cubic HgF2 | r²SCAN+rVV10 | modulus of rigidity (G) 20 GPa | modulus of elasticity 57 GPa